Simulation summary

Within r2SCAN, the (100) surface of Y2HfGa2 [P4/mbm] (7.3 Å film) is found to have a surface energy of 1.71 J/m².